DFT results

1. O-precovered Ru(0001) (0.25 ML, hcp sites, 2×2), Ru atom (in C6H8Ru; bonded to 4 C, and to O and 3 Ru of the surface) of reacted (benzene)(1,3-cyclohexadiene)ruthenium (split into C6H8Ru (on O and Ru) and C6H6 (with no bond to the surface)), areal coverage of 0.99 per square nanometer: RPBE ΔSCF on r²SCAN+rVV10 geometries (remark: not checked against measurements; other products may be lower; less sure for a transition metal in a compound) core-level Ru 3d5/2 binding-energy shift (relative to Ru bonded to 10 C in gaseous Ru(C6H6)(chd), after adding the adsorbate-free surface's work function) -0.62 eV
2. hydroxylated monoclinic HfO2(-111) surface (2.3 terminal OH/nm², 2.3 bridging OH/nm²), Ru atom (in C8H10O2Ru; bonded to 6 C, and to O of the surface) of the adsorbed product of the step Ru(dmbd)(CO)3 → Ru(dmbd)(CO)2* + CO (dmbd = 2,3-dimethylbutadiene), areal coverage of 0.76 per square nanometer: HSE06 ΔSCF on r²SCAN+rVV10 geometries (remark: not checked against measurements; the product may have lower forms; less sure for a transition metal in a compound) core-level Ru 3d5/2 binding-energy shift (relative to Ru bonded to 7 C in gaseous Ru(dmbd)(CO)3) -1.02 eV